crystal  system  method  remark  result
near-interface O vacancy in GeO2/Ge(001)  1.9 Å into the amorphous GeO2 from interface 1, total charge 0, reaction: Ge-Ge + H2O → Ge-OH + H-Ge  RPBE  one path at one site in one model; may include a change elsewhere in the stack; not checked against measurements  initial-state energy relative to the isolated neutral site and gas-phase H2O 0.36 eV; TS energy referenced to the separated reactants, neutral site and gas-phase H2O 1.93 eV
near-interface V_O, SiO2 on the polar faces of Al0.25Ga0.75N  1.1 Å into the amorphous SiO2 from interface 2, the N face, (000-1), of Al0.25Ga0.75N against SiO2, total charge 0, reaction: Si-Si + H2O → Si-OH + H-Si  r2SCAN  one path at one site in one model; the bonds that change differ from those named; an end point may not be fully relaxed; the reactants have a lower arrangement; not checked against measurements  initial-state energy relative to the isolated neutral site and gas-phase H2O -0.37 eV